## Cu (copper) [#225], brittle cleavage along a (111) sheet of Mn solutes occupying Cu lattice sites, 4.52 Mn atoms/nm² (1 per 4 primitive surface cells), charge-neutral supercell, cleaved between atomic layers 2.06 Å apart
RPBE on rescaled r²SCAN geometries results
remark: the same calculation in r2SCAN missed its lab check
change in the relaxed work of separation per Mn atom (its segregation energy from the crystal to the new surface, negative if it embrittles): 0.00 eV
relative change in the relaxed work of separation (from the pure crystal's): 0.0 %